Calculated properties

Within r²SCAN+rVV10, NdMg<sub>2</sub>(100) (Fd-3m) on PbSe(100) (Fm-3m) (remark: this method failed a lab check: work of separation) is found to have a work of interfacial separation of 1.78 J/m2.
Within HSE06+SOC, gallium(III) sulfide (R-3m) is found to have an intrinsic electrical conductivity divided by the relaxation time at 600 K of 0.0011 ×10¹⁸ per Ω m s and an intrinsic electrical conductivity divided by the relaxation time at 900 K of 0.052 ×10¹⁸ per Ω m s.
Within r²SCAN+SOC, the silver manganese titanium sulfide Ag<sub>2</sub>MnTi<sub>2</sub>S<sub>6</sub> (P-31m) is found to have an orbital magnetic moment of manganese with spins along [−0.01 −0.01 1] of 0.004 μB and an orbital magnetic moment of manganese with spins along [1 1 0.01] of 0.002 μB.
Within r²SCAN+SOC, MgTi<sub>2</sub>MnIr<sub>2</sub>Al<sub>2</sub> (P-4m2) is found to have a Mn orbital magnetic moment (spin quantization axis along c) of 0.031 μB and a μ<sub>orb</sub> of Mn (spins ∥ a) of 0.034 μB.
Within r²SCAN+rVV10, the sodium uranium plutonium telluride Na<sub>2</sub>UPuTe<sub>4</sub> (P2/m) is found to have a mean atoms-in-molecules (AIM) basin volume for Na of 10.2 Å³, a mean atoms-in-molecules (AIM) basin volume for U of 24.1 Å³, a mean atoms-in-molecules (AIM) basin volume for Pu of 23.5 Å³ and a mean atoms-in-molecules (AIM) basin volume for Te of 48.1 Å³.
Within r²SCAN with HSE06 band edges, a Zr-for-La substitution (Zr<sub>La</sub>) in La<sub>4</sub>Si<sub>2</sub>O<sub>7</sub>Se<sub>3</sub> (I4<sub>1</sub>/amd) (Wyckoff site 16h, x = 0, y = 0.01, z = 0.33, growth conditions giving the lowest defect formation energy) is found to have a formation energy at the VBM for charge state +2 of 0.23 eV and a formation energy at the VBM for charge state +1 of 0.02 eV.
The 193Ir Mössbauer spectrum of Mg3NiIr2In3 (P-62m) was studied in r2SCAN, where its quadrupole splitting (QS) at the Ir site equals 0.09 mm/s.
Within r²SCAN+rVV10, the cesium indium oxide Cs<sub>9</sub>InO<sub>4</sub> (I4/mcm) is found to have a total magnetic moment per atom of 0.00 μB per atom.
Within r2SCAN, the 193Ir nuclear gamma resonance (NGR) spectrum of Y<sub>3</sub>RhIr<sub>2</sub>In<sub>2</sub>Sn (Amm2) is found to have a quadrupole splitting (QS) at the Ir site of 5.07 mm/s, an iridium electric field gradient (V<sub>zz</sub>) of 32.3 ×10²¹ V/m² and a η<sub>Q</sub>(Ir) of 0.32.
Within r²SCAN+rVV10, the ML PtS<sub>2</sub>/Pd(110) interface is found to have a change in vacuum level upon adsorption of the 2D material of 0.527 eV.
A S-for-N substitution (S<sub>N</sub>) in strontium niobium nitride Sr<sub>2</sub>NbN<sub>3</sub> (C2/c) (8f site at (0.17, 0.34, 0.37), most favorable growth conditions for the defect) was studied in r²SCAN with HSE06 band edges, where its formation energy for E<sub>F</sub> in the middle of the band gap equals 1.31 eV.
Valence-band holes in lanthanum niobium oxide LaNb<sub>7</sub>O<sub>12</sub> (P2<sub>1</sub>/c) was studied in r²SCAN+SOC (remark: The undoped crystal's own electrons and holes change the coefficient by 10 μV/K or more up to 10¹⁹ per cm³ at 600 K and up to 10²⁰ at 900 K, and the second set's often at heavier doping and lower temperature too. Those values hang on the gap, and on giving electrons and holes the same relaxation time. r2SCAN usually makes a gap too narrow), where its Seebeck coefficient S at T = 600 K and doping concentration 1e+21 cm⁻³ equals 88 uV/K.
Within r2SCAN, Mg<sub>2</sub>RhAu intermetallic (P4/mmm) is found to have a gold electric field gradient (V<sub>zz</sub>) of -22.4 ×10²¹ V/m², a η<sub>Q</sub>(Au) of 0.00, an abs(C<sub>Q</sub>) for Au of 296 MHz and a highest nuclear quadrupole resonance frequency of gold of 148 MHz.
Zr3NiRhAuAl3 (P-6) was studied in r2SCAN, where its gold electric field gradient (V<sub>zz</sub>) equals 21.4 ×10²¹ V/m² and its η<sub>Q</sub>(Au) equals 0.00.
yttrium diselenide (P4/nmm) was studied in r2SCAN, where its luminous transmittance of a 10 nm thick film equals 69 %.
MoCo2Rh (Cmcm) was studied in r²SCAN+SOC, where its μ<sub>orb</sub> of Rh (spins ∥ a) equals 0.007 μB and its Mo orbital magnetic moment (spin quantization axis along c) equals 0.001 μB.
Within r2SCAN, the barium tin nitride Ba<sub>6</sub>Sn<sub>2</sub>N (P2<sub>1</sub>/c) is found to have an energy above the hull (EAH) of 0.0 meV per atom, a cohesive energy of 3.35 eV/atom and a formation energy per atom including spin-orbit coupling of -0.737 eV/atom.
hexagonal antiperovskite Ba<sub>3</sub>BiN was studied in HSE06+SOC, where its intrinsic S at 600 K equals 235 uV/K and its intrinsic S at 900 K equals 143 uV/K.
Fe<sub>4</sub>Ni<sub>5</sub>Pd<sub>2</sub> intermetallic (C2/m) was studied in r²SCAN+SOC, where its magnetocrystalline anisotropy constant equals 0.36 MJ/m³, its anisotropy energy E<sub>ani</sub> equals 0.033 meV per magnetic atom, its anisotropy field equals 0.64 T, its magnetic hardness parameter equals 0.47 and its upper limit of the energy product equals 406 kJ/m³.
Within r2SCAN, the 193Ir Mössbauer spectrum of CoIrAl2 (Fm-3m) is found to have a quadrupole splitting (QS) at the Ir site of 0.10 mm/s, an iridium electric field gradient (V<sub>zz</sub>) of 0.63 ×10²¹ V/m² and a η<sub>Q</sub>(Ir) of 0.00.
Ce<sub>2</sub>VCdAs<sub>2</sub>O<sub>2</sub> (P-4m2) was studied in r2SCAN, where its Ce 5d projected DOS at the Fermi level (states/eV per Ce atom) equals 0.084, its Ce 4f projected DOS at the Fermi level (states/eV per Ce atom) equals 1.08, its V 3d projected DOS at the Fermi level (states/eV per V atom) equals 0.91, its Cd 4d projected DOS at the Fermi level (states/eV per Cd atom) equals 0.007, its As 4s projected DOS at the Fermi level (states/eV per As atom) equals 0.005 and its As 4p projected DOS at the Fermi level (states/eV per As atom) equals 0.15.
the cadmium zinc selenide CdZn<sub>4</sub>Se<sub>5</sub> (I-4m2) was studied in r2SCAN, where its F<sub>vib</sub> including zero-point energy at 200 K equals -1 meV per atom.
monoclinic InPO<sub>4</sub>·2H<sub>2</sub>O (T = 300 K) was studied in r2SCAN, where its intragrain lattice thermal conductivity along b for a grain size of 100 nm equals 1.8 W/m·K.
GeNbSe<sub>4</sub> (P2<sub>1</sub>) was studied in r²SCAN+rVV10 shifted to the HSE06 gap, where its refractive index in the long-wavelength limit equals 3.26, its electronic dielectric constant equals 10.7, its n at 589 nm equals 3.46, its double refraction at long wavelengths equals 0.369, its optical anisotropy Δn (589 nm) equals 0.973 and its photon energy at which the direct absorption coefficient reaches 1 μm⁻¹ equals 1.41 eV.
A Se-on-N antisite defect (Se<sub>N</sub>) in La<sub>4</sub>N<sub>2</sub>Se<sub>3</sub> (C2/c) (Δμ at the growth limit of lowest defect ΔH<sub>f</sub>) was studied in r²SCAN+rVV10 with HSE06 band edges (remark: further charges may be stable), where its formation energy for E<sub>F</sub> in the middle of the band gap equals 0.85 eV.
Within HSE06+SOC, holes in La6ZnGe2S14 (P3) is found to have a maximum power factor divided by relaxation time at 600 K of 11 ×10¹⁰ W/(m K² s) and a maximum power factor divided by relaxation time at 900 K of 17 ×10¹⁰ W/(m K² s).
The 193Ir nuclear gamma resonance (NGR) spectrum of Ba<sub>2</sub>Ir<sub>2</sub>As<sub>2</sub>N (P-1) was studied in r2SCAN, where its quadrupole splitting (QS) at the Ir site equals -0.72 mm/s, its iridium electric field gradient (V<sub>zz</sub>) equals -4.54 ×10²¹ V/m² and its η<sub>Q</sub>(Ir) equals 0.41.
The 197Au nuclear gamma resonance (NGR) spectrum of potassium gold hydride KAuH (C2/m) was studied in r2SCAN, where its quadrupole splitting (QS) at the Au site equals -9.62 mm/s, its gold electric field gradient (V<sub>zz</sub>) equals -90.7 ×10²¹ V/m² and its η<sub>Q</sub>(Au) equals 0.04.
Within r²SCAN+rVV10, Cmcm CrB(010) on P-62m TaN(11-20) is found to have a work function difference (CrB minus TaN) of -0.92 eV.
Within r2SCAN, Sc2WO6 (P321) is found to have a root-mean-square displacement of scandium along the c axis at 298 K of 0.074 Å, a square root of the mean-square displacement (MSD) of Sc along an axis normal to c at 298 K of 0.073 Å, a root-mean-square displacement of tungsten along the c axis at 298 K of 0.068 Å, a square root of the mean-square displacement (MSD) of W along an axis normal to c at 298 K of 0.060 Å, a root-mean-square displacement of oxygen along the c axis at 298 K of 0.078 Å and a square root of the mean-square displacement (MSD) of O along an axis normal to c at 298 K of 0.076 Å.
Within r²SCAN+rVV10 with HSE06 band edges, a Gd-for-Hg substitution (Gd<sub>Hg</sub>) in mercury cadmium telluride HgCd<sub>3</sub>Te<sub>4</sub> (P-43m) (remark: further charges may be stable; 4f levels left out) is found to have a charge-state transition level (0/+) referenced to the VBM of 1.11 eV and a charge-state transition level (0/+) under the CBM of 0.01 eV.
A native In interstitial (In<sub>i</sub>) in cubic indium nitride (assuming phase equilibrium with the bulk decomposition products) was studied in r²SCAN with HSE06 band edges (remark: further charges may be stable), where its formation energy at the VBM for charge state +3 equals 1.10 eV.